Simulation summary

According to RPBE on rescaled r2SCAN geometries, an additional O atom in a-Ta50Si20N30 (one structural model, bottleneck (highest saddle) of the easiest percolating pathway, distances to Ta: 1.96, 1.96, 1.97 Å, zero-point energy neglected) (remark: not checked against measurements; the glass itself settled at a site, which makes this unsure; a site's energy may be too low, if the glass itself settled; a most stable site has a host atom moved to another place, and a lower one may have been missed; for H in metallic glasses such barriers are mostly above the measured ones; a learned potential made the glass) has a diffusion barrier of 2.47 eV.

At the r2SCAN on r2SCAN+rVV10 geometries level, a C atom (bonded to 3 H and N; one of 2 alike) of intact adsorbed AlH3(NEtMe2) on adsorbate-free Cu(111) (adsorption density 1.14 nm⁻²) (remark: at best metastable, as a reacted form is lower; the hole is probably overscreened in this small cell; a charge-transfer final state, so the main line may lie higher) shows a final-state Bader charge of C, including the core-hole charge of -0.84 e and an adsorbate's uptake of Bader electrons in response to core ionisation (overstates the charge transfer) of 0.66.

At the r2SCAN meta-GGA level, an O atom (bonded to 1 Ga and 2 Zn; 3.36 Å from the defect) at an O vacancy holding one H (charge -1; as H on metal; the missing O was bonded to 2 Ga and 1 Zn; nearest metals Zn at 1.8 Å, Ga at 1.9 Å, Ga at 2.1 Å, Zn at 2.7 Å and Ga at 3.4 Å) in Ga-Zn-O in the amorphous phase (Ga:Zn at. ratio 1:2) (remark: not checked against measurements; a learned potential made the glass; metals trap two of the electrons, and in HSE06 such forms are almost never as stable as charge +1; without the cell's charged background, about 0.2 eV higher per unit of positive charge; with the core hole its sign may differ) shows an initial-state O 1s core-level binding energy shift relative to the O average in the defect-free film of 0.20 eV and an O 1s binding energy shift in the initial-state approximation, relative to the same atom without the defect of 0.11 eV.

At the r2SCAN+rVV10 level, the band of the symmetric N-H stretch of hydrogen-bonded NH2 bonded to Si (mixed with the antisymmetric N-H stretch of weakly hydrogen-bonded NH2 bonded to Si; one mode per cell) at the reacting site before the step N-H* + HfCl4 → N-HfCl3* + HCl on amorphous Si3N4 slab bearing 4.3 NH2 and 4.3 NH per square nanometer of surface (1.2 nm² surface cell) (remark: not checked against measurements; one small patch, and a learned potential made the glass) shows an absolute IR intensity A per cell (E-field perpendicular to the surface) of 0.2 km/mol.

At the RPBE//r2SCAN+rVV10 level, the reaction OH* + tBuOH → OtBu* + H2O (surface group's replacement) on hydroxylated bixbyite In2O3(111) surface with a bridging OH density of 3.4 nm⁻² (1.78 nm² supercell) (remark: not checked against measurements) shows an E_ads before reaction (negative = bound) of -0.18 eV.

At the r2SCAN+rVV10 level, the etch step (*O)SiF3 + F(g) → *O• + SiF4(g) (F• breaking the last Si-O back bond, from the Si side; once the site has reacted with 1 HF) on SiO2(0001) (α-quartz) bearing 9.7 F nm⁻² (1.44 nm² supercell) (remark: not checked against measurements) shows an E_ads before reaction (negative = bound) of -0.13 eV, a ΔE (separated reactants → separated products) of -0.62 eV, an energy of reaction from the isolated reactants to the adsorbed products, without desorption of -1.11 eV and an energy change on desorption of the gaseous product of 0.49 eV.

According to r2SCAN meta-GGA, interstitial H in amorphous In-Al-Zn oxide (In:Al:Zn = 3:1:2) (charge +1, as a hydroxyl whose O is bonded to Al at 1.97 Å, Zn at 2.05 Å, In at 2.25 Å, with the next O 1.56 Å from H) (remark: a learned potential made the glass; this method's wavenumbers just missed their lab check) has a harmonic vibrational frequency of the O-H stretch of 2804 cm-1, an O-H bond length of 1.009 Å and a net Bader charge of H of 0.63 e.

At the transition-state theory with Eckart tunneling on PBE0-D3(BJ)//ωB97X-D3(BJ) level, the gas-phase formation of Ti(SiCl3)(CH3)Cl2 and SiCl4 from Ti(CH3)Cl3 and Si2Cl6 by silylation (remark: not checked against measurements) shows a log₁₀[k∞(100 °C)/(cm³ molec⁻¹ s⁻¹)] of -44.6, a log₁₀[k∞(200 °C)/(cm³ molec⁻¹ s⁻¹)] of -38.6, a log₁₀[k∞(300 °C)/(cm³ molec⁻¹ s⁻¹)] of -34.6 and a log₁₀[k∞(400 °C)/(cm³ molec⁻¹ s⁻¹)] of -31.7.

At the DD-PBE0 on HSE06 geometries level, Ta(Hf)–Y(Hf) in m-hafnium oxide (charge +1, spin 1/2, about C1 symmetry, nucleus: O with 3 Hf at 2.06 to 2.17 Å, 2.6 Å from the atom with the most spin) shows an isotropic ¹⁷O HFCC of -17.1 MHz, a ¹⁷O anisotropic hfi parameter (A∥ − a)/2 of -18.2 MHz, a ¹⁷O quadrupolar coupling constant CQ of -1.64 MHz and a net spin within the atom's Voronoi cell of 0.108 electrons.

At the ωB97M-V//ωB97X-D3(BJ) level, the gas-phase silylation SiH(N(CH3)2)3 + Si2H6 → CH3N(CH3)SiH(SiH3)N(CH3)CH3 + SiH3N(CH3)2 (remark: not checked against measurements) shows an enthalpic barrier at 298 K from infinitely separated reactants along the singlet reaction path of 159.8 kJ mol⁻¹.

At the HSE06 hybrid DFT level, hydrogen interstitial close to the amorphous La2O3/amorphous SiO2 interface (layer: amorphous La2O3, distance from interface 1: 1.6 Å, bonded atoms: 1 La + 1 O (charge +1), 3 La (charge -1)) (remark: one site in one model; one charge is only metastable; the H stays a proton, with its electrons on the stack's own atoms; its depth differs with its charge; this method missed its lab check; includes rebonding) shows a vertical charge transition level above the VBM of amorphous La2O3 (charge 0 → +1) of 2.85 eV, a structural relaxation energy after vertical charging, q = 0 to q = +1 of 2.07 eV and a configuration coordinate displacement ΔQ for the +1/0 transition of 19.1 amu^½ Å.

At the r2SCAN meta-GGA level, an additional H atom in a-Ti47N33O20 (single cell, lowest-energy site, Ti neighbors at 1.84, 1.92, 1.95 and 2.19 Å, no ZPE) (remark: not checked against measurements; a learned potential made the glass) shows an energy of solution per solute atom at the most favorable site with respect to gas-phase H2 of -0.52 eV.

According to HSE06 on r2SCAN geometries, an In atom (bonded to 6 O; 3.91 Å from the defect) at two interstitial H from a split H2 (charge 0; as one H on metal and a hydroxyl; the metals nearest to either H are Zn at 1.8 Å, In at 2.0 Å, Zn at 2.5 Å, In at 2.6 Å and In at 2.6 Å) in amorphous In-Zn oxide (In:Zn = 2:1) (remark: such values missed their lab check, which had only other elements; a learned potential made the glass) has a QCC C_Q for In-115 of 229 MHz.

According to r2SCAN + T-matrix and Boltzmann transport, Co(Zn) in B4 zinc oxide (neutral defect with 3 unpaired electrons, concentration 1 × 10²⁰ cm⁻³) (remark: this method missed its lab check; leaves out scattering by the defect's spin or reorientation; the change in the bonds probably reaches beyond the atoms calculated; the longest shear waves are probably too slow) has a mean defect scattering rate of 0.5 THz phonons of 0.0015 ns⁻¹ and a mean defect scattering rate of 1 THz phonons of 0.019 ns⁻¹.

At the transition-state theory with Eckart tunneling on PW6B95-D3(BJ)//ωB97X-D3(BJ) level, the gas-phase protolysis TaBr4Cl + HCl → TaBr3Cl2 + HBr (remark: the same calculation in ωB97M-V missed its lab check on rates) shows a log₁₀[k∞(100 °C)/(cm³ molec⁻¹ s⁻¹)] of -15.5, a log₁₀[k∞(200 °C)/(cm³ molec⁻¹ s⁻¹)] of -15.0, a log₁₀[k∞(300 °C)/(cm³ molec⁻¹ s⁻¹)] of -14.6 and a log₁₀[k∞(400 °C)/(cm³ molec⁻¹ s⁻¹)] of -14.3.

At the PBEsol on rescaled r2SCAN geometries level, interstitial He in Ta (Im-3m) (most stable site, He next to 4 Ta, He taken from He gas) (remark: not checked against measurements) shows a heat of solution without zero-point correction of 3.35 eV and a ZPE-corrected solution energy (ZPE from r2SCAN) of 3.44 eV.

According to CCSD(T)//ωB97X-D3(BJ), the gas-phase dissociative ionization e⁻ + GeMe3(OMe) → GeMe2(OMe)⁺ + CH3 + 2 e⁻ (remark: not checked against measurements) has a thermochemical reaction threshold ΔE(0 K) of 9.78 eV.

According to rev-vdW-DF2//r2SCAN+rVV10, the removal of one surface atom as ZrO2(g) on ZrN(100), bare before modification, with each of 7.2 N per nm² replaced by 2 O (0.84 nm² supercell) (remark: not checked against measurements; a rebuilt layer, which a real surface needn't reach; an upper bound) has an energy cost of removal at the easiest site found, with any ligands abstracted from the surface of 7.77 eV.

At the DFT (PBEsol) level, germanium as a solute on the (110) face of molybdenum (Im-3m) (Ge embedded in the topmost layer at the base of the step, replacing one Mo, Ge–Ge spacing 8.1 Å along the step, steps running along [1-11] between 11.5 Å terraces on non-reconstructed vicinal (5 4 -1)) (remark: converged only to about 0.04 eV) shows a ΔΦ relative to the clean surface of 0.00 eV.

According to r2SCAN+rVV10 on rescaled rev-vdW-DF2 geometries, the Si-terminated Mo3Si(110) surface with one Si atom at 3.2 Å depth replaced by Rh (remark: the same calculation in rev-vdW-DF2 missed its lab check on pure metals) has a reaction energy ΔE for host + Rh(s) → Rh-substituted host + Si(s) of 1.35 eV.

According to r2SCAN meta-GGA, interstitial Sb in amorphous Ru50Ti50 (inserted into the largest voids, then relaxed, average over sites) (remark: a learned potential made the glass) has a Bader charge of Sb at its equilibrium site of -0.55 e, an atomic volume of Sb at its relaxed site from Bader analysis of 20.9 Å3, a Sb magnetic moment at the energy minimum of 0 Bohr magnetons and an equilibrium distance between Sb and the closest atom of 2.61 Å.

According to r2SCAN meta-GGA, an O atom (bonded to 3 In and 1 Ga; 3.51 Å from the defect) at interstitial H (charge +1; as a hydroxyl; nearest metals Zn at 2.4 Å, Ga at 2.5 Å, Zn at 2.5 Å, In at 2.9 Å and In at 3.1 Å) in amorphous oxide with a metal composition of In:Ga:Zn = 3:2:1 (remark: such values missed their lab check; a learned potential made the glass; the sign means little, as η is near 1) has a ¹⁷O quadrupolar coupling constant C_Q of 1.53 MHz and a quadrupolar asymmetry of 1.

At the ωB97M-V//ωB97X-D3(BJ) level, the gas-phase dissociation NiMe2(cod)⁺ (rearranged) → NiMe(cod)⁺ + CH3 (cod: 1,5-cyclooctadiene) (remark: not checked against measurements; a ground state's spin is unsure) shows an energy change on dissociation at 0 K of 3.18 eV.

At the HSE06 hybrid DFT level, Ag(Ga) in ZB gallium arsenide (charge -1, spin 1/2, about C1 symmetry, nucleus: As with 4 Ga at 2.45 to 2.47 Å, 3.95 Å from the atom with the most spin) (remark: sensitive to the k-mesh; the isotropic part lacks core polarization; in a test radical the isotropic part was over 25% off the all-electron value) shows a ⁷⁵As hyperfine principal component A1 (ordered by increasing magnitude) of 5.09 MHz, a ⁷⁵As hyperfine principal component A2 (ordered by magnitude) of 5.88 MHz and a largest-magnitude principal value of the ⁷⁵As hyperfine tensor of 51.9 MHz.